DFT results

With LAK on r²SCAN geometries, we obtain for a Ga atom (bonded to 4 O at 1.79 to 1.89 Å) (the higher in coupling of 2 such) in InGaZnO4 quenched into the amorphous state at 270 K ps⁻¹ (quenched structure 2, no defects) (remark: such values missed their lab check; a learned potential made the glass; the sign means little, as η is near 1) a quadrupole coupling C_Q of ⁷¹Ga of 23.5 MHz.

With LAK on r²SCAN geometries, we obtain for a Ga atom (bonded to 5 O and 1 H; to 4 O without the defect; 1.55 Å from the defect) at an O vacancy holding one H (charge -1; as H on metal; the missing O was bonded to 1 In, 1 Ga and 2 Zn; nearest metals Ga at 1.5 Å, Zn at 1.9 Å, Zn at 2.6 Å, In at 2.7 Å and Ga at 3.6 Å) in non-crystalline In–Ga–Zn oxide with [In]:[Ga]:[Zn] = 1:3:2 (remark: such values missed their lab check; a learned potential made the glass; it may ionize in a larger cell; metals trap two of the electrons, and in HSE06 such forms are almost never as stable as charge +1) a quadrupole coupling C_Q of ⁷¹Ga of 7.4 MHz.